Simulation summary

* a-InGaO (In:Ga = 1:5), Ga atom (bonded to 4 O; 2.33 Å from the defect) at an O vacancy with two H 3.9 and 4.1 Å away (charge 0; as two H on metals; the missing O was bonded to 3 Ga; the metals nearest to the vacant site are Ga at 2.1 Å, Ga at 2.1 Å, Ga at 2.8 Å, Ga at 2.9 Å and Ga at 2.9 Å): HSE06 on r2SCAN geometries (remark: such values missed their lab check; a learned potential made the glass; includes a lasting rearrangement of the glass; the sign means little, as η is near 1) quadrupole coupling C_Q of ⁷¹Ga -23.6 MHz